When Sn-119 Moessbauer spectrometry of monoclinic Sc4SnAsTe2 (P2/m, No. 10) is calculated with r²SCAN, the Sn isomer shift relative to CaSnO3 or SnO2 is 1.92 mm/s, the electric quadrupole splitting at the tin nucleus is 0.14 mm/s, the EFG V_zz (Sn) is -1.72 ×10²¹ V/m² and the EFG asymmetry parameter η at the Sn site is 0.12.
When Sn-119 Moessbauer spectrometry of trigonal SrIn6Sn2 (P-3m1, No. 164) is calculated with r²SCAN, the Sn isomer shift relative to CaSnO3 or SnO2 is 2.43 mm/s, the electric quadrupole splitting at the tin nucleus is 0.44 mm/s, the EFG V_zz (Sn) is -5.26 ×10²¹ V/m² and the EFG asymmetry parameter η at the Sn site is 0.00.
We ran r²SCAN on the 119Sn Mössbauer spectrum of Sc2Pt4GaSn (Amm2) and found that its Sn isomer shift relative to CaSnO3 or SnO2 is 1.60 mm/s, its electric quadrupole splitting at the tin nucleus is -1.20 mm/s, its EFG V_zz (Sn) is 14.4 ×10²¹ V/m² and its EFG asymmetry parameter η at the Sn site is 0.22.
When the 119Sn Mössbauer spectrum of CoRhSn4 (I4/mcm) is calculated with r²SCAN, the Sn isomer shift relative to CaSnO3 or SnO2 is 2.02 mm/s, the electric quadrupole splitting at the tin nucleus is 0.57 mm/s, the EFG V_zz (Sn) is -6.61 ×10²¹ V/m² and the EFG asymmetry parameter η at the Sn site is 0.45.
We ran r²SCAN on Sn-119 Moessbauer spectrometry of stannite Cu2MnSnS4 and found that its Sn isomer shift relative to CaSnO3 or SnO2 is 1.63 mm/s, its electric quadrupole splitting at the tin nucleus is -0.01 mm/s, its EFG V_zz (Sn) is 0.085 ×10²¹ V/m² and its EFG asymmetry parameter η at the Sn site is 0.82.
We ran r²SCAN on Sn-119 Moessbauer spectrometry of hexagonal V4SnC2P (P-6m2, No. 187) and found that its Sn isomer shift relative to CaSnO3 or SnO2 is 1.97 mm/s, its electric quadrupole splitting at the tin nucleus is 2.22 mm/s, its EFG V_zz (Sn) is -26.8 ×10²¹ V/m² and its EFG asymmetry parameter η at the Sn site is 0.04.
When Sn-119 Moessbauer spectrometry of orthorhombic Li3Pd2Sn (Fddd, No. 70) is calculated with r²SCAN, the Sn isomer shift relative to CaSnO3 or SnO2 is 1.57 mm/s, the electric quadrupole splitting at the tin nucleus is -0.41 mm/s, the EFG V_zz (Sn) is 4.94 ×10²¹ V/m² and the EFG asymmetry parameter η at the Sn site is 0.15.
When the 119Sn Mössbauer spectrum of RbTlSnS3 (Cmcm) is calculated with r2SCAN+rVV10, the Sn isomer shift relative to CaSnO3 or SnO2 is 1.36 mm/s, the electric quadrupole splitting at the tin nucleus is 1.30 mm/s, the EFG V_zz (Sn) is -14.7 ×10²¹ V/m² and the EFG asymmetry parameter η at the Sn site is 0.66.